DFT results

HfCoNiSi2 (space group I-4m2, no. 119) by PET-OMat-S (machine-learned potential) → G_Hill 81.24 GPa, polycrystalline Young's modulus (Hill) 211.6 GPa, elastic stiffness coefficient c11 252.2 GPa, elastic stiffness coefficient c12 124.2 GPa, elastic stiffness coefficient c13 146.1 GPa, elastic stiffness coefficient c33 275.7 GPa
Ga3B2As4Sb (space group R3m, no. 160) by DFT-PBE → G_Hill 45.89 GPa, polycrystalline Young's modulus (Hill) 113.1 GPa, elastic stiffness coefficient c11 129.9 GPa, elastic stiffness coefficient c12 37.51 GPa, elastic stiffness coefficient c13 32.25 GPa, elastic stiffness coefficient c33 174.0 GPa
WNb2VO8 (space group Pmmm, no. 47) by MACE-MPA-0 (machine-learned potential) (remark: doubtful: it relaxed to a cell whose proportions differ from the given one's by over 8%) → G_Hill 57.19 GPa, polycrystalline Young's modulus (Hill) 153.1 GPa, maximum zone-centre phonon frequency ω_max of the modelled cell 629.4 cm⁻¹, alloy formation enthalpy from the Pmmm parent compounds WV3O8 and WNb3O8 -72.17 meV per atom
Al12Ag3Au (space group Im-3m, no. 229) by EAM (force field) → G_Hill 26.20 GPa, polycrystalline Young's modulus (Hill) 71.91 GPa, maximum zone-centre phonon frequency ω_max of the modelled cell 270.3 cm⁻¹, ν_H 0.372, polycrystalline longitudinal sound velocity 4.962 km s⁻¹, polycrystalline transverse sound velocity 2.237 km s⁻¹
InVC2 (space group P6_3mc, no. 186) by PET-OMat-S (machine-learned potential) → G_Hill 41.22 GPa, polycrystalline Young's modulus (Hill) 112.0 GPa, elastic stiffness coefficient c11 214.1 GPa, elastic stiffness coefficient c12 128.5 GPa, elastic stiffness coefficient c13 82.69 GPa, elastic stiffness coefficient c33 186.9 GPa
In2Ga2SSe3 (space group Cm, no. 8) by PET-OMAD-S+D3(BJ) (machine-learned potential) → G_Hill 20.26 GPa, polycrystalline Young's modulus (Hill) 51.33 GPa
TlGaSSe (space group P3m1) by SevenNet-0+D3(BJ) (machine-learned potential) → G_Hill 11.85 GPa, polycrystalline Young's modulus (Hill) 32.11 GPa, elastic stiffness coefficient c11 66.86 GPa, elastic stiffness coefficient c12 36.76 GPa, elastic stiffness coefficient c13 20.74 GPa, elastic stiffness coefficient c33 50.24 GPa
In2Al3Sb5 (space group Imm2, no. 44) by PET-MAD-S 1.6 (machine-learned potential) → G_Hill 24.09 GPa, polycrystalline Young's modulus (Hill) 61.80 GPa, maximum zone-centre phonon frequency ω_max of the modelled cell 316.4 cm⁻¹, ν_H 0.283, calculated Vickers hardness (empirical relation) 3.637 GPa, polycrystalline longitudinal sound velocity 4.055 km s⁻¹
LaSi2TaO8 (space group I-4m2, no. 119) by SevenNet-0 (machine-learned potential) → G_Hill 60.46 GPa, polycrystalline Young's modulus (Hill) 163.3 GPa, elastic stiffness coefficient c11 319.9 GPa, elastic stiffness coefficient c12 67.95 GPa, elastic stiffness coefficient c13 124.9 GPa, elastic stiffness coefficient c33 388.5 GPa
InGa3Al2P6 (space group C2, no. 5) by MACE-MPA-0 (machine-learned potential) → G_Hill 41.32 GPa, polycrystalline Young's modulus (Hill) 106.4 GPa, ν_H 0.287, calculated Vickers hardness (empirical relation) 6.239 GPa, polycrystalline longitudinal sound velocity 6.220 km s⁻¹, polycrystalline transverse sound velocity 3.397 km s⁻¹
CeNi2GaAs (space group I4mm) by MACE-MPA-0 (machine-learned potential) → G_Hill 33.60 GPa, polycrystalline Young's modulus (Hill) 90.43 GPa, elastic stiffness coefficient c11 147.0 GPa, elastic stiffness coefficient c12 59.84 GPa, elastic stiffness coefficient c13 80.99 GPa, elastic stiffness coefficient c33 142.4 GPa
SbNbN2Cl2 (space group R3m, no. 160) by SevenNet-0+D3(BJ) (machine-learned potential) → G_Hill 9.32 GPa, polycrystalline Young's modulus (Hill) 26.14 GPa, elastic stiffness coefficient c11 68.29 GPa, elastic stiffness coefficient c12 59.31 GPa, elastic stiffness coefficient c13 29.60 GPa, elastic stiffness coefficient c33 49.04 GPa
KRbSn2O3 (space group R-3m) by SevenNet-0+D3(BJ) (machine-learned potential) → G_Hill 16.24 GPa, polycrystalline Young's modulus (Hill) 39.34 GPa, elastic stiffness coefficient c11 68.26 GPa, elastic stiffness coefficient c12 20.62 GPa, elastic stiffness coefficient c13 2.38 GPa, elastic stiffness coefficient c33 34.76 GPa
In3AlGaAs5 (space group Cm, no. 8) by DFT-PBEsol → G_Hill 31.50 GPa, polycrystalline Young's modulus (Hill) 80.60 GPa, maximum zone-centre phonon frequency ω_max of the modelled cell 339.1 cm⁻¹, alloy formation enthalpy from the Imm2 parent compounds In3Ga2As5 and In3Al2As5 0.416 meV per atom, ν_H 0.280, calculated Vickers hardness (empirical relation) 4.756 GPa
Ti5NbRu6 (space group I4/mmm) by SevenNet-0 (machine-learned potential) → G_Hill 44.22 GPa, polycrystalline Young's modulus (Hill) 124.2 GPa, elastic stiffness coefficient c11 276.6 GPa, elastic stiffness coefficient c12 189.1 GPa, elastic stiffness coefficient c13 182.5 GPa, elastic stiffness coefficient c33 277.5 GPa
Pt2O2SeS (space group Pm, no. 6) by r2SCAN+rVV10 → G_Hill 51.36 GPa, polycrystalline Young's modulus (Hill) 128.6 GPa, alloy formation enthalpy from the P3m1 parent compounds PtOSe and PtOS 0.372 meV per atom
Sn4Se7S (space group R3m, no. 160) by PET-OMAD-S (machine-learned potential) → G_Hill 23.50 GPa, polycrystalline Young's modulus (Hill) 57.51 GPa, maximum zone-centre phonon frequency ω_max of the modelled cell 275.2 cm⁻¹, alloy formation enthalpy from the Fd-3m parent compounds SnS2 and SnSe2 2.753 meV per atom, ν_H 0.224, polycrystalline longitudinal sound velocity 3.396 km s⁻¹
Sn3GeSi2N8 (space group Pm, no. 6) by SevenNet-l3i5 (machine-learned potential) → G_Hill 49.12 GPa, polycrystalline Young's modulus (Hill) 129.9 GPa
CdHgZn3S5 (space group R3m, no. 160) by Stillinger-Weber (force field) → G_Hill 31.39 GPa, polycrystalline Young's modulus (Hill) 83.68 GPa, elastic stiffness coefficient c11 134.3 GPa, elastic stiffness coefficient c12 61.38 GPa, elastic stiffness coefficient c13 57.89 GPa, elastic stiffness coefficient c33 129.4 GPa
CrGeTe2 (space group Pnnm, no. 58) by PET-OMat-S (machine-learned potential) → G_Hill 19.90 GPa, polycrystalline Young's modulus (Hill) 52.30 GPa, ν_H 0.314, polycrystalline longitudinal sound velocity 3.469 km s⁻¹, polycrystalline transverse sound velocity 1.807 km s⁻¹, Debye temperature from elastic constants 203.5 K
Cu3Au-type Ag3Au by EAM (force field) → G_Hill 34.33 GPa, polycrystalline Young's modulus (Hill) 93.52 GPa, enthalpy of mixing ΔH_mix with respect to pure Fm-3m gold and Fm-3m silver 10.36 meV per atom
Pb2SbAs3O12 (space group P312) by SevenNet-l3i5 (machine-learned potential) → G_Hill 47.61 GPa, polycrystalline Young's modulus (Hill) 123.7 GPa, maximum zone-centre phonon frequency ω_max of the modelled cell 699.5 cm⁻¹, ν_H 0.299, polycrystalline longitudinal sound velocity 5.099 km s⁻¹, polycrystalline transverse sound velocity 2.731 km s⁻¹
Al2AsSb (space group P3m1, no. 156) by DFT-PBEsol → G_Hill 31.93 GPa, polycrystalline Young's modulus (Hill) 81.50 GPa, elastic stiffness coefficient c11 107.1 GPa, elastic stiffness coefficient c12 41.24 GPa, elastic stiffness coefficient c13 31.03 GPa
Al2InGaO6 (space group R3, no. 146) by DFT-PBEsol → G_Hill 108.9 GPa, polycrystalline Young's modulus (Hill) 277.7 GPa, maximum zone-centre phonon frequency ω_max of the modelled cell 689.8 cm⁻¹, alloy formation enthalpy from the R3c parent compounds AlInO3 and AlGaO3 15.97 meV per atom, ν_H 0.275, polycrystalline longitudinal sound velocity 7.834 km s⁻¹
Hf3Zr2S10 (space group C2/m, no. 12) by SevenNet-l3i5+D3(BJ) (machine-learned potential) → G_Hill 27.80 GPa, polycrystalline Young's modulus (Hill) 69.02 GPa, ν_H 0.241
KNaLi6Pb2O8 (space group P1) by DFT-PBEsol → G_Hill 30.87 GPa, polycrystalline Young's modulus (Hill) 79.53 GPa, maximum zone-centre phonon frequency ω_max of the modelled cell 594.7 cm⁻¹, ν_H 0.288, polycrystalline longitudinal sound velocity 4.563 km s⁻¹, polycrystalline transverse sound velocity 2.489 km s⁻¹
NiPt3Si4 (space group Pm, no. 6) by PET-OMat-S (machine-learned potential) → G_Hill 63.95 GPa, polycrystalline Young's modulus (Hill) 170.5 GPa, ν_H 0.333
InGa3AsPSb2 (space group Cm) by SevenNet-0 (machine-learned potential) → G_Hill 17.99 GPa, polycrystalline Young's modulus (Hill) 47.62 GPa, maximum zone-centre phonon frequency ω_max of the modelled cell 289.0 cm⁻¹, alloy formation enthalpy from the Cm parent compounds InGa3As2Sb2 and InGa3P2Sb2 5.481 meV per atom, ν_H 0.324, calculated Vickers hardness (empirical relation) 2.716 GPa
Si10C8SnGe (space group P1, no. 1) by PET-OMat-S (machine-learned potential) → G_Hill 108.7 GPa, polycrystalline Young's modulus (Hill) 263.4 GPa, maximum zone-centre phonon frequency ω_max of the modelled cell 882.6 cm⁻¹, alloy formation enthalpy from the Cm parent compounds Si5C4Ge and Si5C4Sn 2.376 meV per atom
GaAlSe3 (space group R32, no. 155) by MACE-MPA-0 (machine-learned potential) → G_Hill 23.07 GPa, polycrystalline Young's modulus (Hill) 62.06 GPa, elastic stiffness coefficient c11 106.4 GPa, elastic stiffness coefficient c12 59.48 GPa, elastic stiffness coefficient c13 38.57 GPa, elastic stiffness coefficient c33 115.0 GPa
Zr3CN (space group R3c) by PET-MAD-S 1.6 (machine-learned potential) → G_Hill 107.8 GPa, polycrystalline Young's modulus (Hill) 265.3 GPa, elastic stiffness coefficient c11 304.9 GPa, elastic stiffness coefficient c12 88.92 GPa, elastic stiffness coefficient c13 93.45 GPa, elastic stiffness coefficient c33 312.7 GPa
BiSbSe2Te (space group C2/m, no. 12) by MACE-MPA-0+D3(BJ) (machine-learned potential) → G_Hill 15.86 GPa, polycrystalline Young's modulus (Hill) 41.39 GPa, ν_H 0.305